Q: What does ωB97M-V//ωB97X-D3(BJ) give for gaseous SbH2(OtBu) (name: (tert-butoxo)dihydridoantimony) (remark: the ion is at best metastable)?
A: The change in the cation's energy on relaxing from the neutral's geometry is -0.80 eV.